Computed values

cubic Rb4(N3)3I (space group Im-3) was studied in r2SCAN+rVV10, where its magnetic moment equals 0.00 μ_B/atom. Within DFT (r2SCAN), orthorhombic RbNbMoO6 (space group Ima2) is found to have a magnetic moment of 0.00 μ_B/atom. tetragonal LaSbSe (space group P4/nmm) was studied in r2SCAN+rVV10, where its magnetic moment equals 0.00 μ_B/atom. Within DFT (r2SCAN), orthorhombic ZnICl (space group Cmc21) is found to have a magnetic moment of 0.00 μ_B/atom. Within DFT (r2SCAN), Ni2AlSi3 (space group C2221) is found to have a magnetic moment of 0.00 μ_B/atom. Within r2SCAN+rVV10, YB3O6 (space group Pbcn) is found to have a magnetic moment of 0.00 μ_B/atom. orthorhombic SrBiO2Br (space group Cmcm) was studied in hybrid DFT (HSE06), where its magnetic moment equals 0.00 μ_B/atom. rhombohedral Li2CdSe2 (space group R3m) was studied in r2SCAN+rVV10, where its magnetic moment equals 0.00 μ_B/atom. Within r2SCAN+rVV10, chalcopyrite AgAlSe2 is found to have a magnetic moment of 0.00 μ_B/atom. rhombohedral CaPb2TeO6 (space group R-3) was studied in DFT (r2SCAN), where its magnetic moment equals 0.00 μ_B/atom. cubic AuCdSn (space group F-43m) was studied in DFT (r2SCAN), where its magnetic moment equals 0.00 μ_B/atom. cubic Yb2RhH6 (space group Fm-3m) was studied in DFT (r2SCAN), where its magnetic moment equals 0.00 μ_B/atom. Within hybrid DFT (HSE06), Ca3BN3 (space group P4/mmm) is found to have a magnetic moment of 0.00 μ_B/atom. rhombohedral In2Se3 (space group R3m) was studied in DFT (r2SCAN), where its magnetic moment equals 0.00 μ_B/atom. Within r2SCAN+rVV10, NaAuS (space group Cmcm) is found to have a magnetic moment of 0.00 μ_B/atom. Within DFT (r2SCAN), orthorhombic TiNb3 (space group Cmcm) (remark: the magnetic order is undecided) is found to have a magnetic moment of 0.10 μ_B/atom.